First-principles data

WPtPd(1 0 0) surface (space group #44), 6.9 Å film by DFT-PBEsol -> density of states within about 0.2 eV of the Fermi energy 0.780 states/eV per atom
CoCuAl(1 1 0) surface (space group #107), 4.0 Å film by WC -> density of states within about 0.2 eV of the Fermi energy 0.935 states/eV per atom, spin polarization near EF -47.29 %, maximum local spin moment 1.159 μ_B
ZrGe (space group Pnma), (010) surface, 5.9 Å film by DFT-PBE -> density of states within about 0.2 eV of the Fermi energy 0.394 states/eV per atom
B2CTe (space group #160), 2D sheet, 2 layers by DFT-PBEsol -> density of states within about 0.2 eV of the Fermi energy 0.219 states/eV per atom
Fe3CoPdNi(0 1 0) surface (space group #38), 3.6 Å film by DFT-PBEsol -> density of states within about 0.2 eV of the Fermi energy 1.084 states/eV per atom, spin polarization near EF -66.40 %, maximum local spin moment 2.974 μ_B
CdI2-type vanadium ditelluride, 2D sheet, 4 layers by r2SCAN+rVV10 -> density of states within about 0.2 eV of the Fermi energy 0.672 states/eV per atom, spin polarization near EF 75.30 %, maximum local spin moment 1.594 μ_B
ZrCuInBi(1 0 0) surface (space group #129), 8.4 Å film by optB88-vdW -> density of states within about 0.2 eV of the Fermi energy 0.614 states/eV per atom
ordered Zr0.5Ti0.5Si, (010)-cut slab, about 14 Å thick (on the ordered crystal's own axes), with Ta for the outermost Zr by DFT-PBE -> density of states within about 0.2 eV of the Fermi energy 0.566 states/eV per atom
W2Mo(0 1 0) surface (space group #65), 9.5 Å film by PW91 (remark: doubtful) -> density of states within about 0.2 eV of the Fermi energy 0.998 states/eV per atom
HfZrCN(11-20) surface (space group #160), 8.1 Å film by DFT-PBEsol -> density of states within about 0.2 eV of the Fermi energy 0.260 states/eV per atom
ZrNbCN(11-20) surface (space group #160), 9.6 Å film by DFT-PBEsol (remark: doubtful) -> density of states within about 0.2 eV of the Fermi energy 0.285 states/eV per atom
copper(II) selenide (CuSe) (space group #216), (1 1 0) surface plane, 3.8 Å film by PBE+D4 -> density of states within about 0.2 eV of the Fermi energy 1.165 states/eV per atom
NiSi2 (space group Fm-3m), (110) surface, 7.7 Å film by DFT-r2SCAN -> density of states within about 0.2 eV of the Fermi energy 0.250 states/eV per atom
Ti5C2N3 (space group C2/m), (100) surface, 10.1 Å film by DFT-PBEsol (remark: doubtful: the k-mesh, or the interpolation on it, may be too coarse) -> density of states within about 0.2 eV of the Fermi energy 0.333 states/eV per atom
B1 yttrium antimonide(0 0 1) surface, 18.6 Å film by WC -> density of states within about 0.2 eV of the Fermi energy 0.119 states/eV per atom
TiNbCN (space group R3m), (11-20) surface, 4.6 Å film by DFT-PBE (remark: doubtful) -> density of states within about 0.2 eV of the Fermi energy 0.497 states/eV per atom